DFT results

Cu3TaTe3S in R3m, no. 160 by r2SCAN+rVV10 => bulk elastic modulus 41 GPa
sodium arsenide NaAs in P2_12_12_1, no. 19 by r2SCAN's bands fitted to HSE06's (with spin-orbit coupling) => HSE06+SOC band gap of the bands used 1.13 eV